Computed values

Formula  Symmetry  System  Functional  Result  observed
MgO (magnesia)  -  (0 0 1) facet, 12.6 Å slab  rSCAN  EA 1.25 eV  MgO (rocksalt, Fm-3m): electron affinity 0.85 eV (300 K)
trigonal SnTiS$_2$Te$_2$  P3m1  substitutional Ga impurity at the Sn site, sublattice concentration 1/4  PBE+D3(BJ)  substitutional energy -0.58 eV  -